Relaxed structures from a DFT study of the gas-phase protolysis In(OH)2F + H2O → In(OH)3 + HF

They can include metastable forms and fragments. Learned potentials proposed many of the starting structures.

The reactants' complex (1 F, 4 H, 1 In and 3 O atoms, singlet), relaxed in ωB97X-D3(BJ):
9
pbc="F F F"
In -0.216 0.328 0.459
F -2.055 -0.299 0.108
O 0.549 1.567 -0.889
H 1.079 2.284 -0.526
O 0.472 0.085 2.291
H -0.142 -0.416 2.839
O 0.288 -1.281 -1.099
H 0.631 -0.721 -1.816
H -0.607 -1.546 -1.368
